Bi on N's site in Ta4N3 (I4/mmm) (vacancy-ordered rock-salt structure, the lowest of the inequivalent sites) was studied in PBEsol on r2SCAN geometries (remark: not checked against measurements), where its dissolution energy of Bi with bulk Bi and N2 as reference states equals 12.12 eV.
Within r²SCAN, Fe on C's site in Si2CN4 (Aea2) (remark: this charge state isn't settled) is found to have a dNN(Fe–N) at q = +1 of 1.68 Å, a displacement of Fe from the lattice site in charge state +1 of 1.06 Å, a dNN(Fe–N) at q = 0 of 1.69 Å, a displacement of Fe from the lattice site in charge state 0 of 1.07 Å, a dNN(Fe–N) at q = -1 of 1.75 Å and a displacement of Fe from the lattice site in charge state -1 of 1.00 Å.
An O atom (bonded to 1 In and 3 Ga at 1.90 to 2.19 Å) in amorphous In-Ga mixed oxide with a molar In-to-Ga ratio of 2:1 (defect-free, melt-quenched sample 7) was studied in LAK on r2SCAN geometries (remark: such values missed their lab check; a learned potential made the glass), where its oxygen-17 quadrupolar coupling C_Q equals 1.90 MHz.
gaseous CoCl2(OH2) (name: aquadichlorocobalt) was studied in binary-encounter-Bethe (BEB) theory on G0W0 levels//ωB97X-D3(BJ) (remark: not checked against measurements), where its total electron impact ionisation cross-section at 12 eV equals 0.329 Å², its total electron impact ionisation cross-section at 15 eV equals 1.90 Å², its total electron impact ionisation cross-section at 20 eV equals 4.46 Å², its total electron impact ionisation cross-section at 30 eV equals 8.11 Å², its total electron impact ionisation cross-section at 50 eV equals 11.4 Å² and its total electron impact ionisation cross-section at 70 eV equals 12.3 Å².